Simulation summary

| compound | symmetry | theory | volume [Å³/atom] |
|---|---|---|---|
| triclinic FeCo4Ni7 | P-1 | DFT (r2SCAN) | 10.7 |
| trigonal Rb3Mn2InCl9 | P-3m1 | r2SCAN+U+rVV10 | 27.0 |
| BiSc4Te3 | Cmmm | r2SCAN+rVV10 | 25.6 |
| monoclinic Rb4BeH6 | Cm | DFT (r2SCAN) | 21.6 |
| tetragonal Nb2OsB2 | P4/mnc | DFT (r2SCAN) | 11.9 |
| Sr3SnBr8 | C222 | r2SCAN+rVV10 | 39.1 |
| orthorhombic Fe13Pt3 | Amm2 | DFT (r2SCAN) | 12.7 |
| trigonal KNaOsF6 | P312 | DFT (r2SCAN) | 17.0 |
| orthorhombic LiPa2UO8 | F222 | DFT (r2SCAN) | 12.6 |
| orthorhombic Pb2FeIrO8 | Cmmm | DFT (r2SCAN) | 12.3 |
| YRh2GeSi | I4mm | DFT (r2SCAN) | 16.8 |
| K3NdSm2O6 | C2/m | DFT (r2SCAN) | 17.3 |